Crystal & Method & Remark & Mixing energy relative to AlAs and GaAs in the F-43m structure [meV per atom] \\
\hline
luzonite-type Al₀.₂₅Ga₀.₇₅As & HSE06 & doubtful: it includes the strain energy of another functional's geometry & 2.026 \\